Computed values

ScZr₅Zn₄(110) surface (#123), 9.2 Å slab by PET-MAD-S 1.6 (machine-learned potential) -> E_surf 1.76 J/m^2
TiNb₂Si₆ (#21) by PBEsol -> electronic density of states near the Fermi level (within about 0.2 eV) 0.256 states/eV per atom, Hill shear modulus 142.5 GPa, aggregate Young's modulus Y (VRH) 336.9 GPa, ν_VRH 0.182, longitudinal sound speed in the polycrystalline material 8.377 km s⁻¹, transverse wave speed cT in a polycrystalline solid 5.222 km s⁻¹
Ta₂NiAl₃ (#194) by PET-OMat-S (machine-learned potential) -> Hill shear modulus 117.2 GPa, aggregate Young's modulus Y (VRH) 285.4 GPa, stiffness matrix element C11 317.2 GPa, stiffness matrix element C12 74.21 GPa, stiffness matrix element C13 99.27 GPa, stiffness matrix element C33 338.4 GPa
Sr₂MnSi₂O₇ (#113), neutral Sr antisite on the Mn site (SrMn), supercell size: 48 atoms by PBEsol -> cell spin magnetic moment 15 μ_B, max. atomic spin moment ms 4.033 μ_B
K₂MnCl₄Br₂ (#139) by HSE06 -> max. atomic spin moment ms 3.321 μ_B
CrRu₂Zn(110) surface (#123), 8.1 Å slab by LDA -> electronic density of states near the Fermi level (within about 0.2 eV) 0.973 states/eV per atom
LaRuFeP₂(100) surface (#119), 5.9 Å slab by HSE06 -> calculated Eg 0.00 eV
AgBi3O4Br2 (Amm2), (110) surface, 5.9 Å film by vdW-DF2 (remark: doubtful: it includes the strain energy of another functional's geometry) -> E_surf 0.59 J/m^2
Ba2AuN2 (C2/c), (010) surface, 6.4 Å film by r²SCAN+D4 -> electronic density of states near the Fermi level (within about 0.2 eV) 0.660 states/eV per atom
GaAlAsSb (Pmm2), (010) surface, 6.3 Å film by HISS -> calculated smallest direct gap 1.261 eV
KSnFBr2 (P21/m) by HSE12s -> calculated Eg 3.65 eV
Au₃Cu₇Ga₄ (#2), neutral Au antisite on the Ga site (AuGa) (next to 4 Au and 6 Cu), relative to the pure elements, supercell of 28 atoms by r2SCAN -> E_form 0.15 eV
Sc2Zn3Al (P63/mmc), neutral Al-on-Sc antisite, 36-atom cell by HSE06 -> electronic density of states near the Fermi level (within about 0.4 eV) 0.527 states/eV per atom
MgLaRhSi2 (I-4m2), (100) surface, 10.3 Å film by PBEsol -> E_surf 1.53 J/m^2
ilmenite-type LiNbO3 (R-3), In substituting for Nb, 1 in 8 by LDA (remark: doubtful: it includes the strain energy of another functional's geometry) -> ΔE_sub 9.88 eV
RbO₂F₂ (#12) by PBEsol (remark: without LO-TO splitting) -> highest Γ-point phonon frequency 1602 cm^-1